Computed values

In₃PAsSb (Pm, No. 6) was studied in r2SCAN, where its lattice parameter a equals 7.595 Å, its cell parameter along the b axis equals 4.371 Å, its cell parameter along the c axis equals 10.72 Å and its β (conventional cell) equals 90.06 deg.

Within r2SCAN, Y_Sr in Ruddlesden-Popper Sr₂TiO₄ (1 out of 10) is found to have a lattice parameter a of 3.889 Å, a cell parameter along the c axis of 12.50 Å, a mean dopant–neighbour distance over the 9 closest atoms of 2.544 Å and a relative change in volume per atom of -0.675 %.